DFT results

[PBEsol on rescaled r2SCAN geometries] CoSi in P213, free-standing 1.21 nm diameter [100] nanowire, 48 atoms per repeat, as Co24Si24, 300 K, current along the wire (remark: not checked against measurements; functionals differ widely on its moments; the k-mesh may miscount a channel): ballistic conductance = 3.83 G₀, ballistic conductance per cross-sectional area = 0.257 ×10¹⁵ S/m², ratio to the bulk's ballistic conductance per area = 3.40, ratio to the bulk's conductivity (at the same constant relaxation time) = 2.27, share of the ballistic conductance in the majority spin channel = 48 %
[RPBE on rescaled r2SCAN geometries] Al in Fm-3m, free-standing 0.75 nm diameter [111] nanowire, 19 atoms per repeat, 300 K, current along the wire (remark: not checked against measurements): ballistic conductance (Fermi level shifted by -0.2 eV) = 1.64 G₀, ballistic conductance (Fermi level shifted by -0.1 eV) = 3.33 G₀, ballistic conductance (Fermi level shifted by +0.1 eV) = 5.03 G₀, ballistic conductance (Fermi level shifted by +0.2 eV) = 3.80 G₀
[r²SCAN] nickel monoaluminide in Pm-3m, No. 221, freestanding 0.61-nm-diameter nanowire oriented along the [110] direction, wire stoichiometry Al5Ni5, 10 atoms in the 1D unit cell, temperature 300 K, axial current flow (remark: not checked against measurements; magnetic here, unlike the bulk, perhaps spuriously; functionals differ widely on its moments; its moments gain little, and may vanish with more k-points): ballistic conductance (Fermi level shifted by -0.2 eV) = 3.60 G₀, ballistic conductance (Fermi level shifted by -0.1 eV) = 4.08 G₀, ballistic conductance (Fermi level shifted by +0.1 eV) = 3.65 G₀, ballistic conductance (Fermi level shifted by +0.2 eV) = 4.38 G₀
[r²SCAN] silver in Fm-3m, No. 225, freestanding 1.32-nm-diameter nanowire oriented along the [110] direction, periodic cell of 23 atoms, current parallel to the wire, at 300 K (remark: not checked against measurements): ballistic conductance (Fermi level shifted by -0.2 eV) = 16.9 G₀, ballistic conductance (Fermi level shifted by -0.1 eV) = 16.2 G₀, ballistic conductance (Fermi level shifted by +0.1 eV) = 16.5 G₀, ballistic conductance (Fermi level shifted by +0.2 eV) = 16.2 G₀
[RPBE on rescaled r2SCAN geometries] niobium phosphide in I41md, No. 109, freestanding 0.93-nm-diameter nanowire oriented along the [110] direction, wire stoichiometry Nb10P10, 20 atoms in the 1D unit cell, temperature 300 K, axial current flow (remark: not checked against measurements; partly reconstructed from the ideal cut; functionals differ widely on its moments; the k-mesh may miscount a channel): ballistic conductance = 4.85 G₀, ballistic conductance per cross-sectional area = 0.548 ×10¹⁵ S/m², ratio to the bulk's ballistic conductance per area = 8.01, ratio to the bulk's conductivity (at the same constant relaxation time) = 4.17
[PBEsol on rescaled r2SCAN geometries] NiSi2 in Fm-3m, free-standing 1.21 nm diameter [100] nanowire, 48 atoms per repeat, as Ni16Si32, 300 K, current along the wire (remark: not checked against measurements): ballistic conductance = 7.54 G₀, ballistic conductance per cross-sectional area = 0.502 ×10¹⁵ S/m², ratio to the bulk's ballistic conductance per area = 0.910, ratio to the bulk's conductivity (at the same constant relaxation time) = 0.525
[r²SCAN] RhAl in Pm-3m, free-standing 1.33 nm diameter [111] nanowire, 54 atoms per repeat, as Al27Rh27, 300 K, current along the wire (remark: not checked against measurements): ballistic conductance = 6.34 G₀, ballistic conductance per cross-sectional area = 0.356 ×10¹⁵ S/m², ratio to the bulk's ballistic conductance per area = 0.850, ratio to the bulk's conductivity (at the same constant relaxation time) = 0.277
[r2SCAN on rescaled PBEsol geometries] cobalt in P63/mmc, No. 194, freestanding 0.85-nm-diameter nanowire oriented along the [0001] direction, periodic cell of 22 atoms, current parallel to the wire, at 300 K (remark: not checked against measurements): ballistic conductance (Fermi level shifted by -0.2 eV) = 7.39 G₀, ballistic conductance (Fermi level shifted by -0.1 eV) = 7.39 G₀, ballistic conductance (Fermi level shifted by +0.1 eV) = 7.93 G₀, ballistic conductance (Fermi level shifted by +0.2 eV) = 6.91 G₀
[r2SCAN on rescaled PBEsol geometries] Pt in Fm-3m, free-standing 1.25 nm diameter [100] nanowire, 32 atoms per repeat, 300 K, current along the wire (remark: not checked against measurements): ballistic conductance = 20.1 G₀, ballistic conductance per cross-sectional area = 1.25 ×10¹⁵ S/m², ratio to the bulk's ballistic conductance per area = 0.606, ratio to the bulk's conductivity (at the same constant relaxation time) = 0.296
[r²SCAN] copper in Fm-3m, No. 225, freestanding 1.35-nm-diameter nanowire oriented along the [100] direction, periodic cell of 45 atoms, current parallel to the wire, at 300 K (remark: not checked against measurements): ballistic conductance (Fermi level shifted by -0.2 eV) = 17.6 G₀, ballistic conductance (Fermi level shifted by -0.1 eV) = 17.8 G₀, ballistic conductance (Fermi level shifted by +0.1 eV) = 18.5 G₀, ballistic conductance (Fermi level shifted by +0.2 eV) = 14.4 G₀
[PBEsol on rescaled r2SCAN geometries] rhodium silicide in P213, No. 198, freestanding 1.04-nm-diameter nanowire oriented along the [111] direction, wire stoichiometry Rh27Si27, 54 atoms in the 1D unit cell, temperature 300 K, axial current flow (remark: not checked against measurements; partly reconstructed from the ideal cut): ballistic conductance = 0.965 G₀, ballistic conductance per cross-sectional area = 0.0878 ×10¹⁵ S/m², ratio to the bulk's ballistic conductance per area = 0.856, ratio to the bulk's conductivity (at the same constant relaxation time) = 0.151
[PBEsol] cobalt aluminide in Pm-3m, No. 221, freestanding 0.78-nm-diameter nanowire oriented along the [100] direction, wire stoichiometry Al6Co6, 12 atoms in the 1D unit cell, temperature 300 K, axial current flow (remark: not checked against measurements): ballistic conductance (Fermi level shifted by -0.2 eV) = 7.83 G₀, ballistic conductance (Fermi level shifted by -0.1 eV) = 7.90 G₀, ballistic conductance (Fermi level shifted by +0.1 eV) = 6.17 G₀, ballistic conductance (Fermi level shifted by +0.2 eV) = 4.39 G₀